DFT results

Crystal & Symmetry & Method & Remark & Maximum zone-center phonon frequency (no LO-TO splitting) [cm^-1] \\
\hline
ZrTiN2H2 & P4mm & MACE-MPA-0 (machine-learned potential) & without LO-TO splitting & 1039 \\
rock-salt YSe & - & PET-MAD-S 1.6 (machine-learned potential) & without LO-TO splitting & 203 \\
CoAg2Sr2O2Se2 & I4/mmm & MACE-MPA-0 (machine-learned potential) & without LO-TO splitting & 358 \\
Mo6C5 & C2/m & GGA-PBEsol & without LO-TO splitting & 768 \\
Zn6SSe2Te3 & Pmm2 & r²SCAN & without LO-TO splitting & 289 \\
Ga2Mg2S2Se3 & P-3m1 & optPBE-vdW & without LO-TO splitting & 418 \\
Cu2AgSbSe4 & I-42m & HSE06 & without LO-TO splitting & 240 \\
IrCu6 & Fmmm & MACE-MPA-0 (machine-learned potential) & without LO-TO splitting & 239 \\